Simulation summary

r2SCAN meta-GGA run on NiPt2Au intermetallic (space group No. 99) finished: interband ε_2 at 3 eV = 11, interband ε_2 at 5 eV = 5.3
r2SCAN meta-GGA run on MgZrAu4 (space group C2/m) finished: interband ε_2 at 0.5 eV = 35, interband ε_2 at 0.75 eV = 26, interband ε_2 at 1 eV = 19, interband ε_2 at 1.25 eV = 17, interband ε_2 at 1.5 eV = 17, interband ε_2 at 2 eV = 18
r2SCAN meta-GGA run on YAg6Al6 intermetallic (space group No. 71) finished: interband ε_2 at 3 eV = 14, interband ε_2 at 5 eV = 4.8
r2SCAN meta-GGA run on Ag6InGa12 (space group R-3m) finished: interband ε_2 at 0.5 eV = 152, interband ε_2 at 0.75 eV = 130, interband ε_2 at 1 eV = 99, interband ε_2 at 1.25 eV = 72, interband ε_2 at 1.5 eV = 46, interband ε_2 at 2 eV = 24
r2SCAN meta-GGA run on BaCuAl2 (space group R-3m) finished: interband ε_2 at 0.5 eV = 27, interband ε_2 at 0.75 eV = 17, interband ε_2 at 1 eV = 16, interband ε_2 at 1.25 eV = 14, interband ε_2 at 1.5 eV = 11, interband ε_2 at 2 eV = 11
r²SCAN+rVV10 run on Sn6PSe3S2 (space group No. 12) finished: interband ε_2 at 0.5 eV = 12, interband ε_2 at 0.75 eV = 4.5, interband ε_2 at 1 eV = 7.4, interband ε_2 at 1.25 eV = 14, interband ε_2 at 1.5 eV = 22, interband ε_2 at 2 eV = 34
r2SCAN meta-GGA run on MnU2N3 (space group Immm) finished: interband ε_2 at 0.5 eV = 25, interband ε_2 at 0.75 eV = 25, interband ε_2 at 1 eV = 22, interband ε_2 at 1.25 eV = 17, interband ε_2 at 1.5 eV = 15, interband ε_2 at 2 eV = 9.7
r2SCAN meta-GGA run on ScZr4Ti intermetallic (space group No. 15) finished: interband ε_2 at 3 eV = 17, interband ε_2 at 5 eV = 7.0
r2SCAN meta-GGA run on Zr2CoGa3 intermetallic (space group No. 194) finished: interband ε_2 at 3 eV = 17, interband ε_2 at 5 eV = 14
r2SCAN meta-GGA run on MgInGe (space group P-62m) finished: interband ε_2 at 3 eV = 19, interband ε_2 at 5 eV = 3.6
r2SCAN meta-GGA run on Zr2Rh3Au intermetallic (space group No. 164) finished: interband ε_2 at 3 eV = 19, interband ε_2 at 5 eV = 13
r2SCAN meta-GGA run on ThGa intermetallic (space group No. 62) finished: interband ε_2 at 0.5 eV = 47, interband ε_2 at 0.75 eV = 33, interband ε_2 at 1 eV = 38, interband ε_2 at 1.25 eV = 34, interband ε_2 at 1.5 eV = 32, interband ε_2 at 2 eV = 27